Calculated properties

Q: What does DD-PBE0 on HSE06 geometries give for a substitutional osmium impurity at the silicon site (OsSi) in α-quartz silica (P3₂21) (charge +1, spin 1/2, about C2 symmetry, nucleus: O with 1 Si at 1.67 Å and 1 Os at 1.83 Å, 1.83 Å from the atom with the most spin, mean of 2 alike)?
A: The isotropic ¹⁷O HFCC is -9.79 MHz, the ¹⁷O dipolar hyperfine coupling T (A∥ = a_iso + 2T) is -17.7 MHz, the ¹⁷O CQ is -6.92 MHz and the N↑ − N↓ in the atom's Voronoi cell is 0.081 electrons.

Q: What does DD-PBE0 on HSE06 geometries give for a missing oxygen atom (VO) in ferroelectric orthorhombic hafnia (charge +1, spin 1/2, on the O site with 3 Hf at a mean 2.10 Å, about C1 symmetry, nucleus: O with 4 Hf at 2.09 to 2.34 Å, 4.49 Å from the atom with the most spin) (remark: the electron may be partly the host's own)?
A: The isotropic ¹⁷O HFCC is -13.2 MHz, the ¹⁷O dipolar hyperfine coupling T (A∥ = a_iso + 2T) is -4.09 MHz and the N↑ − N↓ in the atom's Voronoi cell is 0.065 electrons.

Q: What does DD-PBE0 on HSE06 geometries give for Ge on Al's site next to a vacancy of Al in alpha-Al2O3 (R-3c) (charge -1, spin 1/2, about C1 symmetry, nucleus: O with 3 Al at 1.87 to 1.99 Å, with the most spin)?
A: The isotropic ¹⁷O HFCC is -60.1 MHz, the ¹⁷O dipolar hyperfine coupling T (A∥ = a_iso + 2T) is -130 MHz, the ¹⁷O CQ is -13.9 MHz and the N↑ − N↓ in the atom's Voronoi cell is 0.844 electrons.